Si3N4 on the polar faces of Al0.25Ga0.75N, Si dangling bond (backed by three N) (charge 0; spin moment 1 μB; 1.0 Å into the amorphous Si3N4 from the interface at the N face (000-1) of Al0.25Ga0.75N; nearest its centre are Si at 0.0 Å, N at 1.8 Å and N at 1.8 Å) in a stack
functional: PBEsol on HSE06 geometries
remark: atoms' shifts narrowly missed their lab check; one small model of the interface
initial-state Al 2p XPS shift produced by the defect at a single atomic site 3.1 Å from its center: -0.01 eV
initial-state Ga 2p XPS shift produced by the defect at a single atomic site 3.1 Å from its center: 0.00 eV
initial-state Si 2p XPS shift produced by the defect at a single atomic site 3.2 Å from its center: -0.02 eV
initial-state Si 2p XPS shift produced by the defect at a single atomic site 3.3 Å from its center: -0.02 eV
initial-state N 1s XPS shift produced by the defect at a single atomic site 3.5 Å from its center: 0.01 eV
change in N 1s binding energy on introducing the defect (initial-state model, 2-atom average at 3.6 Å from the defect centre): 0.01 eV

amorphous Al₂O₃ with an amorphous ZrO₂ overlayer, interstitial H (charge -1; 2.0 Å into the amorphous Al2O3 from the interface; nearest its centre are H at 0.0 Å, Al at 1.6 Å and Al at 2.0 Å) in a stack
functional: PBEsol on HSE06 geometries
remark: atoms' shifts narrowly missed their lab check; one small model of the interface; includes a wider rearrangement of the stack
initial-state Al 2p XPS shift produced by the defect at a single atomic site 1.6 Å from its center: -0.85 eV
initial-state Al 2p XPS shift produced by the defect at a single atomic site 2.0 Å from its center: -0.33 eV
initial-state O 1s XPS shift produced by the defect at a single atomic site 2.2 Å from its center: -1.00 eV
initial-state O 1s XPS shift produced by the defect at a single atomic site 2.3 Å from its center: -0.45 eV
initial-state O 1s XPS shift produced by the defect at a single atomic site 2.5 Å from its center: -0.07 eV
initial-state O 1s XPS shift produced by the defect at a single atomic site 2.6 Å from its center: -0.60 eV

amorphous Al2O3 on amorphous InGaZnO4, O vacancy with added F (charge +1; 2.3 Å into the amorphous Al2O3 from the interface; nearest its centre are F at 0.0 Å, Al at 1.7 Å and In at 2.3 Å) in a stack
functional: PBEsol on HSE06 geometries
remark: atoms' shifts narrowly missed their lab check; one small model of the interface
initial-state Al 2p XPS shift produced by the defect at a single atomic site 1.7 Å from its center: 0.52 eV
initial-state In 3d XPS shift produced by the defect at a single atomic site 2.3 Å from its center: 0.38 eV
initial-state O 1s XPS shift produced by the defect at a single atomic site 2.6 Å from its center: 0.45 eV
defect-induced O 1s XPS binding energy shift in the initial-state approximation for the one atom of the lower-valued of 2 types located 2.7 Å from the center of the defect: 0.22 eV
initial-state O 1s core-level shift (CLS) in binding energy due to the defect for a single atom at 2.7 Å from its centre (higher in value of 2 inequivalent sites there): 0.46 eV
initial-state O 1s XPS shift produced by the defect at a single atomic site 2.8 Å from its center: 0.17 eV

Al2O3 on GaN(0001), interstitial H (charge -1; 5.0 Å into the amorphous Al2O3 from the interface at the N face (000-1) of GaN; nearest its centre are H at 0.0 Å, Al at 1.8 Å and Al at 2.0 Å) in a stack
functional: PBEsol on HSE06 geometries
remark: atoms' shifts narrowly missed their lab check; one small model of the interface; the glass has partly ordered
initial-state Al 2p XPS shift produced by the defect at a single atomic site 3.0 Å from its center: -0.31 eV
initial-state O 1s XPS shift produced by the defect at a single atomic site 3.0 Å from its center: -0.27 eV
initial-state O 1s XPS shift produced by the defect at a single atomic site 3.2 Å from its center: -0.28 eV

amorphous SiO₂ with an amorphous Al₂O₃ overlayer, O vacancy (charge -2; 4.4 Å into the amorphous Al2O3 from the interface; nearest its centre are Al at 1.5 Å, Al at 1.6 Å and Al at 1.7 Å) in a stack
functional: PBEsol on HSE06 geometries
remark: atoms' shifts narrowly missed their lab check; one small model of the interface; includes a wider rearrangement of the stack
initial-state Al 2p XPS shift produced by the defect at a single atomic site 1.5 Å from its center: -0.58 eV
initial-state Al 2p XPS shift produced by the defect at a single atomic site 1.6 Å from its center: -0.94 eV
initial-state Al 2p XPS shift produced by the defect at a single atomic site 1.7 Å from its center: -1.09 eV
initial-state O 1s XPS shift produced by the defect at a single atomic site 1.9 Å from its center: -0.25 eV
initial-state O 1s XPS shift produced by the defect at a single atomic site 2.5 Å from its center: -0.80 eV
initial-state O 1s XPS shift produced by the defect at a single atomic site 2.7 Å from its center: -0.89 eV